WC run on ReFeAl (I4mm) finished: DOS within ~0.2 eV of E_F = 0.885 states/eV per atom, mean carrier speed at the Fermi energy = 1.747 10⁵ m/s
r2SCAN run on Sc4RuCo (I422, No. 97), at p = 4 GPa finished: DOS within ~0.2 eV of E_F = 0.894 states/eV per atom, shear modulus (VRH average) = 25.98 GPa, polycrystalline Young's modulus (Hill) = 72.26 GPa, C11 = 167.4 GPa, C12 = 104.4 GPa, C13 = 63.59 GPa
r2SCAN run on AgAuNiSn (P3m1, No. 156) finished: DOS within ~0.2 eV of E_F = 0.360 states/eV per atom, mean carrier speed at the Fermi energy = 6.262 10⁵ m/s
PBEsol run on ScNiC2 (P4/nmm, No. 129) finished: DOS within ~0.2 eV of E_F = 0.424 states/eV per atom, shear modulus (VRH average) = 102.7 GPa, polycrystalline Young's modulus (Hill) = 263.2 GPa, C11 = 323.3 GPa, C12 = 152.6 GPa, C13 = 108.1 GPa
rev-vdW-DF2 run on SnZrSe2Te2 (Cm) finished: DOS within ~0.2 eV of E_F = 0.305 states/eV per atom
HSE06+D3(BJ) run on 2H-niobium diselenide, +3% [1-100] uniaxial strain finished: DOS within ~0.2 eV of E_F = 0.741 states/eV per atom, elastic strain energy = 7.909 meV/atom, axial stress under uniaxial loading (tensile positive) = 4.423 GPa
HSE06 run on ZnAu2Ga (P63/mmc, No. 194), at p = 10 GPa finished: DOS within ~0.2 eV of E_F = 0.153 states/eV per atom
LDA run on CsLaTa2O6 (Fm-3m) finished: DOS within ~0.2 eV of E_F = 0.303 states/eV per atom
HSE06 run on Ir3Pd (Pmmn) finished: DOS within ~0.2 eV of E_F = 1.007 states/eV per atom
r2SCAN+SOC run on ScPt6Ag (P4/mmm, No. 123), under biaxial strain of -0.8% in the (001) plane finished: DOS within ~0.2 eV of E_F = 0.914 states/eV per atom, elastic strain energy = 1.722 meV/atom, average in-plane stress (tensile positive) = -2.247 GPa
WC run on Ta3Sb4 (I4/mmm) finished: DOS within ~0.2 eV of E_F = 0.429 states/eV per atom
optPBE-vdW run on Mn2Co3In (Cmmm, No. 65), at the lattice parameters of Mn2Co3Al finished: DOS within ~0.2 eV of E_F = 0.482 states/eV per atom, electron spin polarization in an energy window around E_F = 83.49 %, largest single-site spin moment (m_max) = 2.622 μ_B